Calculated properties

[PBE0-D3(BJ)/SMD//B3LYP-D4] the aqueous reaction HBr + Cd(OH)(SeH)(H2O)2 → CdBr(OH)(H2O)2 + SeH2, undissociated molecules at 1 mol/L in pure water, no explicit solvent (remark: checked against only a few measurements): G(products) − G(reactants) at 25 °C = -44.0 kJ/mol
[ωB97M-V/C-PCM//B3LYP-D4] HF + W(O)2(OH)(NHW(O)2(OH)) → W(O)2(OH)(NH2) + W(O)2F(OH) (in water), undissociated molecules at 1 mol/L in pure water, no explicit solvent (remark: checked against only a few measurements): G(products) − G(reactants) at 25 °C = -56.6 kJ/mol
[r2SCAN-D4/SMD//B3LYP-D4] the aqueous reaction CH3C(O)OOH + H16Ge10O2 (SMILES [OH][Ge]1([OH])[GeH]2[GeH2][GeH]3[GeH2][GeH]([GeH2]2)[GeH2][GeH]1[GeH2]3) → CH3COOH + H16Ge10O3 (SMILES [OH][Ge]1([OH])[O][GeH]2[GeH2][GeH]3[GeH2][GeH]([GeH2]2)[GeH2][GeH]1[GeH2]3), undissociated molecules at 1 mol/L in pure water, no explicit solvent (remark: checked against only a few measurements): G(products) − G(reactants) at 25 °C = -352.4 kJ/mol
[r2SCAN-D4/SMD//B3LYP-D4] process NH2OH + Ge(OH)3(GeH3) → Ge(OH)3(ONH2) + GeH4 in the aqueous phase, undissociated molecules at 1 mol/L in pure water, no explicit solvent (remark: checked against only a few measurements): G(products) − G(reactants) at 25 °C = 2.9 kJ/mol
[r2SCAN-D4/SMD//B3LYP-D4] the aqueous reaction H3PO4 + Al(OH)2(NHAlF(OH)(H2O))(H2O) → P(O)(OH)2(OAlF(OH)(H2O)) + Al(OH)2(NH2)(H2O), undissociated molecules at 1 mol/L in pure water, no explicit solvent (remark: checked against only a few measurements): G(products) − G(reactants) at 25 °C = -67.4 kJ/mol
[PBE0-D3(BJ)/SMD//B3LYP-D4] process SiHF2(SiH3) + S(O)2(OH)(OOH) → SiHF2(OSiH3) + H2SO4 in the aqueous phase, undissociated molecules at 1 mol/L in pure water, no explicit solvent (remark: checked against only a few measurements): G(products) − G(reactants) at 25 °C = -548.7 kJ/mol
[PBE0-D3(BJ)/SMD//B3LYP-D4] process HOCl + Si(OH)3(GeH3) → HCl + Si(OH)3(OGeH3) in the aqueous phase, undissociated molecules at 1 mol/L in pure water, no explicit solvent (remark: checked against only a few measurements): G(products) − G(reactants) at 25 °C = -365.3 kJ/mol
[ωB97M-V/SMD//B3LYP-D4] reaction H3PO4 + SiF3(OHf(OH)3) → SiF3(OP(O)(OH)2) + Hf(OH)4 in aqueous solution, undissociated molecules at 1 mol/L in pure water, no explicit solvent (remark: checked against only a few measurements): G(products) − G(reactants) at 25 °C = 53.0 kJ/mol, ΔrE (electronic) = 58.5 kJ/mol
[ωB97M-V/SMD//B3LYP-D4] process H3PO4 + Sn(OH)(OSnOH) → P(O)(OH)2(OSnOH) + Sn(OH)2 in the aqueous phase, undissociated molecules at 1 mol/L in pure water, no explicit solvent (remark: checked against only a few measurements): G(products) − G(reactants) at 25 °C = -48.7 kJ/mol, ΔrE (electronic) = -48.5 kJ/mol
[ωB97M-V/C-PCM//B3LYP-D4] process H2O2 + Si(OSiH3)4 → Si(OOH)(OSiH3)3 + SiH3(OH) in the aqueous phase, undissociated molecules at 1 mol/L in pure water, no explicit solvent (remark: checked against only a few measurements): G(products) − G(reactants) at 25 °C = 32.2 kJ/mol
[r2SCAN-D4/SMD//B3LYP-D4] the aqueous reaction HF + Al(OH)2(NHAlF(OH)(H2O))(H2O) → Al(OH)2(NH2)(H2O) + AlF2(OH)(H2O), undissociated molecules at 1 mol/L in pure water, no explicit solvent (remark: checked against only a few measurements; the continuum hydrates HF too weakly): G(products) − G(reactants) at 25 °C = -86.9 kJ/mol
[LC-ωPBE-D3(BJ)/SMD//B3LYP-D4] aqueous reaction H2O2 + H6O5Si3 (SMILES O[Si]1(O)O[SiH2]O[SiH2]O1) → Si(OH)2(OOH)(OSiH2OSiH2OH), undissociated molecules at 1 mol/L in pure water, no explicit solvent (remark: checked against only a few measurements): G(products) − G(reactants) at 25 °C = 41.5 kJ/mol
[DLPNO-CCSD(T)/CBS//B3LYP-D4 plus ωB97M-V/SMD solvation] the aqueous reaction Si(OCH3)(OSiH3)3 + H3PO4 → Si(OCH3)(OSiH3)2(OP(O)(OH)2) + SiH3(OH), undissociated molecules at 1 mol/L in pure water, no explicit solvent (remark: checked against only a few measurements): G(products) − G(reactants) at 25 °C = 8.8 kJ/mol
[r2SCAN-D4/SMD//B3LYP-D4] reaction H2O2 + Sc(OH)2(NHScCl2(H2O))(H2O) → ScCl2(OOH)(H2O) + Sc(OH)2(NH2)(H2O) in water, undissociated molecules at 1 mol/L in pure water, no explicit solvent (remark: checked against only a few measurements): G(products) − G(reactants) at 25 °C = -67.0 kJ/mol
[DLPNO-CCSD(T)/CBS//B3LYP-D4 plus ωB97M-V/SMD solvation] reaction H2O + Sc(OH)2(OScCl2(H2O))(H2O) → ScCl2(OH)(H2O) + Sc(OH)3(H2O) in water, undissociated molecules at 1 mol/L in pure water, no explicit solvent (remark: checked against only a few measurements): G(products) − G(reactants) at 25 °C = 37.1 kJ/mol
[LC-ωPBE-D3(BJ)/SMD//B3LYP-D4] process SiF2(CH3)(OSiH3) + H2O → SiF2(OH)(CH3) + SiH3(OH) in the aqueous phase, undissociated molecules at 1 mol/L in pure water, no explicit solvent (remark: checked against only a few measurements): G(products) − G(reactants) at 25 °C = 5.9 kJ/mol